With r2SCAN meta-GGA, we obtain for Pb4Te2SSe (space group Pmmm) (remark: doubtful: the cell and its end members may not have kept one structure) an energy of mixing from Pb4S3Se and Pb4Te3Se in the Pmmm structure of 49.30 meV/atom.